Simulation summary

wurtzite-structure Al0.67Sc0.33N with 16.7% of its cation sites occupied by B, (0001) film, -2% biaxial strain, one Al24Sc16B8N48 SQS by DFT (LDA) (remark: not checked against measurements) -> static dielectric constant in the c-plane, strain-clamped 11.35, ε33^S (static) 16.19
gas-phase reaction HfCpCl3 + Si(OH)(CH3)(OSiH3)2 → Hf(OSi(CH3)(OSiH3)2)Cl3 + CpH, second reactant: a molecular model of a silanol beside a methyl; surface modeled: a low-k organosilicate by ωB97M-V//ωB97X-D3(BJ) (remark: another of the model's groups binds in the highest saddle, which may lie too low) -> Eckart κ(T) for the highest transition state at T = 100 °C 3.2, Eckart κ(T) for the highest transition state at T = 200 °C 2, Eckart κ(T) for the highest transition state at T = 300 °C 1.6, Eckart κ(T) for the highest transition state at T = 400 °C 1.4
HfO2(-111) (monoclinic, clean surface), C atom (bonded to 3 H and C; 1.8 Å above the adsorbate-free surface's top heavy atom) of intact adsorbed GaEt3, at a coverage of 0.76/nm² by r²SCAN+rVV10 -> minimum C–H bond length 1.09 Å, longest C–H bond 1.10 Å, d(C–C) 1.53 Å
gas-phase dissociative ionization e⁻ + SiF2(SMe) → SiF(SMe)⁺ + F + 2 e⁻ by ωB97M-V//ωB97X-D3(BJ) (remark: not checked against measurements) -> 0 K thermochemical threshold energy 13.51 eV
elementary step SiH(CH3)3* → Si(CH3)3* + H* on Si-covered Ru(0001) with 11.8 preadsorbed Si atoms per nm², simulation cell of 1.02 nm² in the surface plane by harmonic transition-state theory on r²SCAN+rVV10//rev-vdW-DF2 (remark: the same calculation in rev-vdW-DF2 missed its lab check on clean surfaces' barriers; the surface itself rearranges; the layer rearranges into a lower form than its reference; counts from the reactant's rearranged layer; may be too fast, as any rise to the separated fragments isn't counted) -> log10(kf/s⁻¹) at 200 °C 9.7, log10(kf/s⁻¹) at 300 °C 10.0, log10(kf/s⁻¹) at 400 °C 10.3
oxygen-deficient Al-doped rutile TiO2 (2 Ti-site Al and 1 O vacancy in 8 f.u.), lowest-energy configuration found, (001) film under 0% biaxial strain, space group Cm, ideal rutile axes with a ≤ b by DFT-PBEsol (remark: the same calculation in r2SCAN+rVV10 missed its lab check; r2SCAN+rVV10 missed a lab check of how strain shifts anatase's soft mode; undoped rutile TiO2 comes out much too soft) -> frequency of the soft mode polarized along a 264 cm^-1, polar soft-mode frequency ωSM along b 264 cm^-1, soft TO mode frequency for E ∥ c 129 cm^-1, ratio of the soft-mode dielectric strength to the ionic permittivity along a 0.17, relative contribution of the soft mode to the lattice dielectric constant along b 0.17, soft-mode fraction of the ionic dielectric constant along c 0.41
the gas-phase reaction CuCp(PEt3) → CuCp + PEt3 by a collision-limit estimate on ωB97M-V//PBE0-D3(BJ) (remark: not checked against measurements; unsure, as CCSD(T) disagrees) -> upper-bound log10 k(p→∞) at 200 °C, with k in s⁻¹ -6.0, upper-bound log10 k(p→∞) at 300 °C, with k in s⁻¹ -1.8, upper-bound log10 k(p→∞) at 400 °C, with k in s⁻¹ 1.2
wurtzite GaN (P63mc), Co on Ga's site, charge -1, 3 unpaired electrons, no free-carrier scattering, 1e20 defects/cm³, averaged over directions by r²SCAN + T-matrix and Boltzmann transport (remark: this method missed its lab check on dopants that give free carriers; the defect's scattering is probably a little low; leaves out scattering by the defect's spin or reorientation) -> lattice contribution to the thermal conductivity at 200 K 300 W/(m·K), lattice contribution to the thermal conductivity at 400 K 140 W/(m·K), lattice contribution to the thermal conductivity at 600 K 92.1 W/(m·K)